DFT results

* Ag(111)–CaMoO₄(001) interface: r2SCAN+rVV10 with HSE06 band edges Schottky barrier height for electrons 0.56 eV
* interfacial Ru_Ni in NiSi(010)/Si(001), 1.69×10¹⁴ per cm²: HSE06 (remark: an idealized interface; the same calculation in r2SCAN failed its lab check) n-type SBH 0.81 eV, Schottky barrier height for holes 0.34 eV
* La5Si3 on Si(001), with segregated O: r2SCAN with HSE06 band edges (remark: this method failed its lab check) Schottky barrier height for electrons 0.22 eV, Schottky barrier height for holes 0.90 eV
* ZrMo₂/GaN(0001̄) interface: r2SCAN with HSE06 band edges (remark: this method failed its lab check) Schottky barrier height for electrons 0.38 eV, Schottky barrier height for holes 2.78 eV
* Er3Si5 on AlP(001): r2SCAN with HSE06 band edges (remark: this method failed a lab check: a barrier's change between two contacts on one III–V crystal; this method failed a lab check: a barrier's change between two nitrides or other such compounds on Si or Ge; 4f levels left out) Schottky barrier height for electrons 0.24 eV, Schottky barrier height for holes 2.02 eV
* TiSi on N-terminated diamond(001): r2SCAN with HSE06 band edges (remark: this method failed its lab check) Schottky barrier height for electrons 3.85 eV, Schottky barrier height for holes 1.45 eV
* LaB₆/GaN(0001̄) interface: r2SCAN with HSE06 band edges (remark: this method failed its lab check) Schottky barrier height for electrons 1.03 eV, Schottky barrier height for holes 2.13 eV
* Nb(100) [Im3̄m]/Ba₃GeO(010) [Pnma] contact: r2SCAN+rVV10 with HSE06 band edges (remark: this method failed a lab check: a barrier's change between two metals on one substrate) Schottky barrier height for electrons 0.46 eV, Schottky barrier height for holes 0.12 eV
* Pm-3m TbZn(110) on I-42d ZnSnAs2(110): r2SCAN+rVV10 with HSE06 band edges (remark: this method failed a lab check: a barrier's change between two metals on one substrate; 4f levels left out) Schottky barrier height for electrons 0.04 eV, Schottky barrier height for holes 0.60 eV
* Mg₃La/AlN(0001̄) interface: r2SCAN with HSE06 band edges (remark: this method failed its lab check) Schottky barrier height for electrons 1.24 eV, Schottky barrier height for holes 4.37 eV
* VNi₂Ga/InAs(110) interface: r2SCAN with HSE06 band edges (remark: this method failed its lab check) Schottky barrier height for electrons -0.62 eV, Schottky barrier height for holes 0.87 eV
* TiRe/F-terminated diamond(110) interface: r2SCAN with HSE06 band edges (remark: this method failed its lab check) Schottky barrier height for electrons 2.96 eV, Schottky barrier height for holes 2.34 eV
* PrCd(100) [Pm3̄m]/SrTiN₂(001) [P4/nmm] contact: r2SCAN+rVV10 with HSE06 band edges (remark: this method failed a lab check: a barrier's change between two metals on one substrate; 4f levels left out) Schottky barrier height for electrons -0.17 eV, Schottky barrier height for holes 2.09 eV
* La₀.₆Zr₀.₄O₁.₇/AlGaAs₂ stack: r2SCAN with hybrid band edges (remark: a learned potential made the glass; this method failed its lab check) conduction band discontinuity ΔEc (positive if higher in La₀.₆Zr₀.₄O₁.₇) 1.336 eV, valence band discontinuity ΔEv (positive if higher in AlGaAs₂) 2.476 eV
* interface of Ti3SiC2(0001) on 4H-SiC(0001): HSE06 (remark: the cell has a built-in field; an idealized interface; the same calculation in r2SCAN failed its lab check on Si and Ge) n-type SBH 1.17 eV, Schottky barrier height for holes 1.96 eV
* YCu₂/InAlAs₂(001) interface: r2SCAN with HSE06 band edges (remark: this method failed its lab check) Schottky barrier height for electrons 0.18 eV, Schottky barrier height for holes 1.18 eV